DFT results

uncovered (111) face of copper, surface Cu atom (bonded to 9 Cu, and to Mo of the adsorbate; 0.1 Å below the adsorbate-free surface's top heavy atom) beside reacted MoOCl4 (split into Cl3MoO (on Cu) and Cl (on Cu)), coverage 1.14 per nm² by r2SCAN+rVV10 (remark: other products may be lower) => shortest Cu–Cu bond length 2.42 angstrom, upper end of the Cu–Cu bond-length range 2.59 angstrom, substrate–adsorbate bond distance d(Cu–Mo) 2.49 angstrom